{"compound": "wurtzite aluminium nitride", "space_group": "P63mc, No. 186", "system": "K incorporated on the Al sublattice, charge -1, spin 1/2, about Cs symmetry, nucleus: K with 5 N at 2.29 to 3.10 Å, part of the defect, 2.29 Å from the atom with the most spin", "method": "HSE06", "remark": "the isotropic part lacks core polarization", "³⁹K hyperfine tensor eigenvalue smallest in magnitude [MHz]": 6.45, "second-largest-magnitude principal hyperfine constant of ³⁹K [MHz]": 6.46, "³⁹K hyperfine coupling, principal component largest in absolute value [MHz]": 28.8}